vdW-DF-C09 predicts that a (110)-oriented surface of V₂Cr₂GaSe₈ (Imm2) (15.1 Å film) has a net magnetic moment μ of 0.68 μB/atom.
r²SCAN gives In substituting for Hg (site 4 of 4) in Hg4Zn3Te7 (Cm) (1 in 12) (remark: doubtful) a substitution energy of 0.03 eV.
HSE gives a (010)-oriented surface of Ca₃YHf₂As₆ (C2/m) (17.8 Å film) (remark: doubtful: it includes the strain energy of another functional's geometry) a surface energy γ of 1.13 J m-2.
r²SCAN predicts that a (100)-oriented surface of YPdBC (P4/nmm) (9.3 Å film) has a mean nearest-neighbor separation of 1.886 Å, a separation of the film's two opposite outermost atomic planes of 7.654 Å and a min. internuclear distance of 1.427 Å.